Simulation summary

Ag7 F48 Hf1 Mn1 V7 in C2/m was studied in r2SCANh, where its mass density equals 3.80 g cm⁻³ and its energy relative to the most stable decomposition products equals 31 meV per atom.

The (001) surface of Bi11PtTa3MoO28 in P1 was studied in r2SCAN, where its surface energy γ equals 0.62 J m-2.

Pt2 Sb1 Te3 in P3̄m1 was studied in LDA, where its shear modulus G equals 39 GPa and its elastic modulus equals 101 GPa.

Within r2SCAN, ScZrMnAl3 in R3m is found to have a mass density of 4.27 g cm⁻³, an energy relative to the most stable decomposition products of 13 meV per atom, an E_coh of 4.46 eV atom⁻¹ and a DOS at the Fermi level of 0.41 per eV per atom.

Within r2SCAN, the (101̄1) surface of Mo7 Se8 in P3₁ (remark: on the second side of (10−11), next to Mo) is found to have a r2SCAN E_act for NH₃_ads dissociation of 0.98 eV, a r2SCAN transition-state energy for NH₃ dissociation of -0.43 eV and a final-state energy for NH₃ dissociation onto adjacent sites (r2SCAN) of -0.95 eV.

Within r2SCAN+U+rVV10, Al5 Cu5 Ge1 O12 in P2/m is found to have a V/N of 10.3 Å3/atom.

LiSn2Te3 in R-3m was studied in r2SCAN+rVV10, where its calculated bandgap energy equals 0.00 eV.

Within r2SCAN, molybdenum diboride in P6₃/mmc is found to have a mass density of 6.83 g cm⁻³, an energy relative to the most stable decomposition products of 104 meV per atom, an E_coh of 6.33 eV atom⁻¹ and a DOS at the Fermi level of 0.17 per eV per atom. Measurements on MoB2 (hexagonal, P6/mmm) find a density of 7.99 g/cm³ (theoretical density from lattice). Measurements on MoB2 (phase not stated) find a cohesive energy of 446.1 kcal/mol (derived from formation enthalpy at 298 K).

Within r2SCAN, the (30-1) surface of Y3BiS6 in P21/m is found to have a surface energy γ of 0.54 J m-2.

Within HSE06, Mg2 O1 Se1 in Pmmn is found to have a calculated smallest valence-to-conduction band separation at the same k-point of 3.62 eV and a calculated band-gap energy (incl. SOC) of 3.55 eV.

GST124 in R3m was studied in r2SCAN+rVV10, where its mass density equals 6.30 g cm⁻³, its energy relative to the most stable decomposition products equals 15 meV per atom and its E_coh equals 2.91 eV atom⁻¹. Experiment gives GeSb2Te4 (stable, layered, R-3m) a density of 6.467 g/cm³ (calculated from lattice parameters).

B3 Fe2 in P6₃/mmc was studied in r2SCAN (remark: the magnetic order is undecided), where its maximum local magnetic moment equals 0.24 Bohr magnetons, its saturation magnetization equals 0.00 T, its abs((N_↑ − N_↓)/(N_↑ + N_↓)) at EF equals 0.00 % and its E(lowest non-FM order) − E(FM) equals -3 meV per magnetic atom.

Co4 Fe5 Si1 in R3̄m was studied in r2SCAN, where its maximum local magnetic moment equals 2.98 Bohr magnetons, its saturation magnetization equals 2.08 T, its abs((N_↑ − N_↓)/(N_↑ + N_↓)) at EF equals 62 % and its E(lowest non-FM order) − E(FM) equals 60 meV per magnetic atom.

Within r2SCAN, Co1 Ga2 La5 in Pbam is found to have a formation energy per atom of -0.37 eV atom⁻¹.

Al1 B4 Ga1 Mo4 in P2/c was studied in r2SCAN, where its V/N equals 11.1 Å3/atom.

Within r2SCAN+rVV10, Ba3 Pb6 Se7 Te2 in P3̄1m is found to have a mass density of 6.99 g cm⁻³, an energy relative to the most stable decomposition products of 25 meV per atom and an E_coh of 3.91 eV atom⁻¹.

Within r2SCAN, Ga5 Hf5 Os8 in Cmmm is found to have a B0 of 229 GPa.

Al1 Mo1 O12 P3 in P2₁/c was studied in r2SCAN, where its V/N equals 12.4 Å3/atom.

The (111) surface of Ge1 Pt1 Si1 in F4̄3m was studied in RPBE, where its H adsorption energy (RPBE) equals -0.19 eV, its *CO adsorption energy ΔE from RPBE equals -0.16 eV and its RPBE adsorption energy of H relative to that of CO equals -0.03 eV.

Within r2SCAN, Cs1 O32 Rb1 Sb2 Te6 Zn8 in P2 is found to have a magnetization M of 0.00 μ_B/atom.

Ba2Cu2ThS5 in C2/m was studied in r2SCAN, where its mass density equals 5.49 g cm⁻³, its energy relative to the most stable decomposition products equals -48 meV per atom and its E_coh equals 5.07 eV atom⁻¹.

Within r2SCAN, Ga5 O12 Tl3 in P2₁ is found to have a shear modulus G of 46 GPa and an elastic modulus of 119 GPa.

Within r2SCAN, Ge2 Hf2 Ni1 P1 S1 in P3̄m1 is found to have a mass density of 7.87 g cm⁻³, an energy relative to the most stable decomposition products of 212 meV per atom, an E_coh of 5.30 eV atom⁻¹ and a DOS at the Fermi level of 0.58 per eV per atom.

B31 Ge1 P32 in P4̄3m was studied in r2SCAN+rVV10, where its B0 equals 168 GPa.